Si migration along the Si⁰–Si²⁺–O path at the Si(001)/SiO2 interface (model A, entry 7, Si–Si = 2.40 Å, ∠Si–O–Si = 136°) | PET-MAD (a learned potential) | formation energy relative to the atom in crystalline Si: 3.21 eV | migration barrier: 0.66 eV